Computed values

According to PBE, the (0 0 1) surface plane of rock-salt NaF (Fm-3m, no. 225) (t<sub>film</sub> = 11.4 Å) has a VBM depth below vacuum of 6.80 eV.
According to vdW-DF-C09, a 2D sheet of monoclinic LuVAs<sub>2</sub>Cl<sub>2</sub> (Pm, no. 6) (2-layer stack) (remark: doubtful) has a VBM depth below vacuum of 5.51 eV.
According to AM05, the (1 1 0) surface plane of zinc-blende SiGe (slab thickness 17.6 Å, H-passivated) has a VBM depth below vacuum of 4.28 eV.
At the PBEsol level, the (0 0 1) surface plane of orthorhombic KO<sub>4</sub>Cl (Pnma, no. 62) (t<sub>film</sub> = 3.6 Å) shows a VBM depth below vacuum of 7.31 eV.
At the HSE06@PBE level, the (1 0 0) surface plane of tetragonal InGa<sub>2</sub>P<sub>3</sub> (indium gallium phosphide) (I-4m2, no. 119) (t<sub>film</sub> = 7.9 Å) shows a VBM depth below vacuum of 5.63 eV.
At the r²SCAN level, the (100) surface of beta-GaAlO3 (C2/m) (11.9 Å film) shows a VBM depth below vacuum of 7.43 eV.
According to r²SCAN, a film, in (11-20) orientation, of GaAlN<sub>2</sub> (gallium aluminum nitride) (roughly 8 Å in thickness, outermost Ga sites occupied by Sc) has a VBM depth below vacuum of 4.48 eV.
At the SCAN level, the (11-20) surface plane of rhombohedral Mg<sub>2</sub>PBr (R3m, no. 160) (t<sub>film</sub> = 16.9 Å) shows a VBM depth below vacuum of 5.27 eV.